{"compound": "a-InGaZnO (In:Ga:Zn = 3:2:1)", "system": "O atom (neighbours In at 2.02 Å (which has 5 O), In at 2.13 Å (6 O), In at 2.16 Å (5 O), In at 2.51 Å (5 O); 2.73 Å from the defect) at an O vacancy holding one H (charge +1; as H on metal; the missing O was bonded to 2 In, 1 Ga and 1 Zn; nearest metals Ga at 1.8 Å, Zn at 2.1 Å, In at 2.2 Å, In at 2.5 Å and In at 3.4 Å)", "method": "LAK on r2SCAN geometries", "remark": "such values missed their lab check; a learned potential made the glass", "electric quadrupole coupling constant C_Q of the O-17 nucleus [MHz]": 2.55, "ηQ": 0.71}
{"compound": "a-InGaZnO (In:Ga:Zn = 1:1:4)", "system": "O atom (bonded to 2 In and 2 Zn at 1.94 to 2.20 Å), pristine, quenched model 5", "method": "r2SCAN with semicore states", "remark": "such values missed their lab check; a learned potential made the glass", "electric quadrupole coupling constant C_Q of the O-17 nucleus [MHz]": 3.37}
{"compound": "amorphous In-Zn oxide (In:Zn = 2:1)", "system": "O atom (bonded to 1 In and 3 Zn; 3.26 Å from the defect) at an O vacancy with one H 3.7 Å away (charge -1; as H on metal; the missing O was bonded to 1 In and 2 Zn; the metals nearest to the vacant site are Zn at 1.7 Å, In at 1.8 Å, Zn at 1.8 Å, Zn at 3.0 Å and In at 3.4 Å)", "method": "LAK on r2SCAN geometries", "remark": "such values missed their lab check; a learned potential made the glass; it may ionize in a larger cell; metals trap two of the electrons, and in HSE06 such forms are almost never as stable as charge +1", "electric quadrupole coupling constant C_Q of the O-17 nucleus [MHz]": -2.62}
{"compound": "amorphous In-Ga oxide (In:Ga = 1:5)", "system": "O atom (bonded to 3 Ga; 3.32 Å from the defect) at an O vacancy (charge 0; the missing O was bonded to 4 Ga; nearest metals Ga at 1.5 Å, Ga at 2.0 Å, Ga at 2.3 Å, Ga at 2.4 Å and Ga at 3.3 Å)", "method": "LAK on r2SCAN geometries", "remark": "such values missed their lab check; a learned potential made the glass; the sign means little, as η is near 1", "electric quadrupole coupling constant C_Q of the O-17 nucleus [MHz]": -4.87}
{"compound": "amorphous Ga-Zn oxide (Ga:Zn = 2:1)", "system": "O atom (neighbours Ga at 1.86 Å (which has 4 O), Zn at 2.01 Å (4 O), Zn at 2.06 Å (4 O), Zn at 2.15 Å (4 O); 2.42 Å from the defect) at an O vacancy (charge +2; the missing O was bonded to 2 Ga and 1 Zn; nearest metals Zn at 1.9 Å, Ga at 2.5 Å, Ga at 2.8 Å, Ga at 2.8 Å and Ga at 3.2 Å)", "method": "LAK on r2SCAN geometries", "remark": "such values missed their lab check; a learned potential made the glass", "electric quadrupole coupling constant C_Q of the O-17 nucleus [MHz]": -2.66, "ηQ": 0.40}
{"compound": "amorphous ternary oxide containing indium and gallium in a mole ratio of 1 to 2", "system": "O atom (bonded to 1 In and 2 Ga at 1.87 to 2.09 Å), pristine, quenched model 5", "method": "LAK on r2SCAN geometries", "remark": "such values missed their lab check; a learned potential made the glass", "electric quadrupole coupling constant C_Q of the O-17 nucleus [MHz]": 3.74}
{"compound": "a-InGaZnO (In:Ga:Zn = 1:4:1)", "system": "O atom (bonded to 1 In, 2 Ga and 1 Zn at 1.90 to 2.39 Å), pristine, quenched model 8", "method": "r2SCAN with semicore states", "remark": "such values missed their lab check; a learned potential made the glass", "electric quadrupole coupling constant C_Q of the O-17 nucleus [MHz]": -3.83}
{"compound": "amorphous In-Ga-Zn oxide (In:Ga:Zn = 4:1:1)", "system": "O atom (bonded to 2 In and 1 Ga; 3.93 Å from the defect) at interstitial H (charge -1; as H on metal; nearest metals Ga at 1.6 Å, In at 2.8 Å, In at 3.1 Å, In at 3.3 Å and Ga at 3.3 Å)", "method": "LAK on r2SCAN geometries", "remark": "such values missed their lab check; a learned potential made the glass; usually not the lowest form at this charge", "electric quadrupole coupling constant C_Q of the O-17 nucleus [MHz]": 3.63}
{"compound": "a-InGaZnO (In:Ga:Zn = 1:3:6)", "system": "O atom (bonded to 1 In and 3 Zn; 2.86 Å from the defect) at an O vacancy holding two H (charge +2; as one H on metal and a hydroxyl; the missing O was bonded to 4 Zn; nearest metals Zn at 1.8 Å, Zn at 2.1 Å, Zn at 2.7 Å, Zn at 2.9 Å and Ga at 3.5 Å)", "method": "LAK on r2SCAN geometries", "remark": "such values missed their lab check; a learned potential made the glass; the sign means little, as η is near 1", "electric quadrupole coupling constant C_Q of the O-17 nucleus [MHz]": 1.84}
{"compound": "a-InGaZnO (In:Ga:Zn = 2:3:1)", "system": "O atom (bonded to 2 In and 2 Ga; 2.97 Å from the defect) at interstitial H (charge +1; as a hydroxyl; nearest metals Ga at 2.4 Å, Ga at 2.5 Å, Ga at 3.2 Å, Ga at 3.2 Å and In at 3.5 Å)", "method": "LAK on r2SCAN geometries", "remark": "such values missed their lab check; a learned potential made the glass; includes a lasting rearrangement of the glass", "electric quadrupole coupling constant C_Q of the O-17 nucleus [MHz]": -3.30}
{"compound": "a-InGaZnO (In:Ga:Zn = 2:1:3)", "system": "O atom (bonded to 1 In and 3 Zn; 3.06 Å from the defect) at interstitial H (charge -1; as a hydroxyl; nearest metals Zn at 2.2 Å, In at 2.4 Å, In at 2.6 Å, Zn at 2.7 Å and Zn at 2.8 Å)", "method": "HSE06 on r2SCAN geometries", "remark": "such values missed their lab check; a learned potential made the glass; it may ionize in a larger cell; metals trap two of the electrons, and in HSE06 such forms are almost never as stable as charge +1", "electric quadrupole coupling constant C_Q of the O-17 nucleus [MHz]": -3.44}
{"compound": "amorphous ternary oxide containing indium and zinc in a mole ratio of 1 to 2", "system": "O atom (bonded to 3 In and 1 Zn; 3.53 Å from the defect) at interstitial H (charge -1; as H on metal; nearest metals Zn at 1.6 Å, In at 2.2 Å, Zn at 2.4 Å, In at 3.1 Å and Zn at 3.1 Å)", "method": "HSE06 on r2SCAN geometries", "remark": "such values missed their lab check; a learned potential made the glass; usually not the lowest form at this charge", "electric quadrupole coupling constant C_Q of the O-17 nucleus [MHz]": -1.94}
{"compound": "amorphous ternary oxide containing indium and zinc in a mole ratio of 5 to 1", "system": "O atom (bonded to 4 In; 2.99 Å from the defect) at an O vacancy (charge +2; the missing O was bonded to 3 In; nearest metals In at 2.2 Å, In at 2.4 Å, In at 2.7 Å, Zn at 2.9 Å and In at 3.4 Å)", "method": "r2SCAN", "remark": "such values missed their lab check; a learned potential made the glass", "electric quadrupole coupling constant C_Q of the O-17 nucleus [MHz]": 1.70, "ηQ": 0.58}
{"compound": "amorphous InGaZnO4 of low density (5.24 g/cm³)", "system": "O atom (bonded to 3 In and 1 Zn; 3.64 Å from the defect) at an O vacancy with one H 2.8 Å away (charge -1; as H on metal; the missing O was bonded to 2 Ga and 2 Zn; the metals nearest to the vacant site are Ga at 1.5 Å, Ga at 1.6 Å, Zn at 2.5 Å, Zn at 2.8 Å and Ga at 3.6 Å)", "method": "r2SCAN", "remark": "such values missed their lab check; a learned potential made the glass; metals trap two of the electrons, and in HSE06 such forms are almost never as stable as charge +1; the sign means little, as η is near 1", "electric quadrupole coupling constant C_Q of the O-17 nucleus [MHz]": 2.42, "ηQ": 0.96}
{"compound": "amorphous In-Zn oxide (In:Zn = 1:3)", "system": "O atom (bonded to 3 In and 1 Zn; 3.12 Å from the defect) at an O vacancy (charge +2; the missing O was bonded to 1 In and 3 Zn; nearest metals Zn at 2.1 Å, Zn at 2.1 Å, In at 2.5 Å, Zn at 2.8 Å and In at 3.3 Å)", "method": "HSE06 on r2SCAN geometries", "remark": "such values missed their lab check; a learned potential made the glass", "electric quadrupole coupling constant C_Q of the O-17 nucleus [MHz]": 2.47}
{"compound": "amorphous ternary oxide containing gallium and zinc in a mole ratio of 1 to 5", "system": "O atom (bonded to 4 Zn; 2.70 Å from the defect) at interstitial H (charge +1; as a hydroxyl; nearest metals Zn at 2.3 Å, Zn at 2.5 Å, Zn at 2.5 Å, Zn at 2.6 Å and Zn at 2.7 Å)", "method": "LAK on r2SCAN geometries", "remark": "such values missed their lab check; a learned potential made the glass", "electric quadrupole coupling constant C_Q of the O-17 nucleus [MHz]": -1.03}
{"compound": "amorphous In-Ga oxide (In:Ga = 2:1)", "system": "O atom (bonded to 1 In and 2 Ga at 1.80 to 2.13 Å), defect-free, quenched sample 6", "method": "LAK on r2SCAN geometries", "remark": "such values missed their lab check; a learned potential made the glass", "electric quadrupole coupling constant C_Q of the O-17 nucleus [MHz]": 5.60}
{"compound": "amorphous ternary oxide containing indium and zinc in a mole ratio of 1 to 5", "system": "O atom (bonded to 4 Zn at 1.91 to 2.03 Å), pristine, quenched model 4", "method": "LAK on r2SCAN geometries", "remark": "such values missed their lab check; a learned potential made the glass", "electric quadrupole coupling constant C_Q of the O-17 nucleus [MHz]": 2.57}
{"compound": "amorphous ternary oxide containing gallium and zinc in a mole ratio of 5 to 1", "system": "O atom (neighbours Ga at 1.84 Å (which has 4 O), Ga at 1.87 Å (4 O), Ga at 1.97 Å (5 O); 3.14 Å from the defect) at an O vacancy (charge +2; the missing O was bonded to 3 Ga; nearest metals Ga at 1.5 Å, Ga at 2.0 Å, Ga at 2.8 Å, Ga at 3.0 Å and Ga at 3.4 Å)", "method": "r2SCAN", "remark": "such values missed their lab check; a learned potential made the glass", "electric quadrupole coupling constant C_Q of the O-17 nucleus [MHz]": 6.09, "ηQ": 0.13}
{"compound": "Ga2O3 (amorphous)", "system": "O atom (bonded to 3 Ga; 2.67 Å from the defect) at an O vacancy holding one H (charge +1; as H on metal; the missing O was bonded to 3 Ga; nearest metals Ga at 1.8 Å, Ga at 2.2 Å, Ga at 2.3 Å, Ga at 3.1 Å and Ga at 3.6 Å)", "method": "LAK on r2SCAN geometries", "remark": "such values missed their lab check; a learned potential made the glass", "electric quadrupole coupling constant C_Q of the O-17 nucleus [MHz]": 5.39}
{"compound": "a-InGaZnO (In:Ga:Zn = 1:3:2)", "system": "O atom (bonded to 2 Ga and 1 Zn; 3.87 Å from the defect) at an O vacancy (charge +2; the missing O was bonded to 3 Ga; nearest metals Ga at 1.9 Å, Ga at 2.1 Å, Ga at 2.4 Å, Ga at 3.3 Å and Ga at 3.3 Å)", "method": "HSE06 on r2SCAN geometries", "remark": "such values missed their lab check; a learned potential made the glass; includes a lasting rearrangement of the glass", "electric quadrupole coupling constant C_Q of the O-17 nucleus [MHz]": 5.69}
{"compound": "amorphous Ga-Zn oxide (Ga:Zn = 1:2)", "system": "O atom (bonded to 1 Ga and 2 Zn; to 1 Ga and 3 Zn without the defect; 3.93 Å from the defect) at interstitial H (charge -1; as a hydroxyl; nearest metals Ga at 2.4 Å, Ga at 2.5 Å, Zn at 2.8 Å, Ga at 2.8 Å and Zn at 3.3 Å)", "method": "HSE06 on r2SCAN geometries", "remark": "such values missed their lab check; a learned potential made the glass; it may ionize in a larger cell; metals trap two of the electrons, and in HSE06 such forms are almost never as stable as charge +1; includes a lasting rearrangement of the glass", "electric quadrupole coupling constant C_Q of the O-17 nucleus [MHz]": 4.72}
{"compound": "amorphous In-Ga-Zn oxide (In:Ga:Zn = 3:1:1)", "system": "O atom (bonded to 2 In and 1 Ga at 1.87 to 2.13 Å), defect-free, quenched sample 7", "method": "r2SCAN with semicore states", "remark": "such values missed their lab check; a learned potential made the glass", "electric quadrupole coupling constant C_Q of the O-17 nucleus [MHz]": 3.96}
{"compound": "amorphous In-Ga-Zn oxide (In:Ga:Zn = 10:1:1)", "system": "O atom (bonded to 2 In and 1 Ga; 3.55 Å from the defect) at an O vacancy holding one H (charge +1; as H on metal; the missing O was bonded to 1 In, 1 Ga and 1 Zn; nearest metals Ga at 1.8 Å, Zn at 2.0 Å, In at 2.2 Å, In at 3.3 Å and In at 3.7 Å)", "method": "LAK on r2SCAN geometries", "remark": "such values missed their lab check; a learned potential made the glass; the structure isn't a minimum in HSE06; the sign means little, as η is near 1", "electric quadrupole coupling constant C_Q of the O-17 nucleus [MHz]": 3.47}